First-principles data

At the PBEsol level, cubic Cs6TeSO8F2 in F-43m ((111) plane strained biaxially by -1.5%) shows an E(ε) − E(0) of 2.110 meV/atom and an average in-plane stress (tensile positive) of -0.704 GPa.
At the PBEsol level, K2NiF4-type distrontium titanate (uniaxial strain ∥ [110]: +4.5%, transverse dimensions constant) shows an E(ε) − E(0) of 18.32 meV/atom and a uniaxial stress (+ tensile, − compressive) of 9.530 GPa.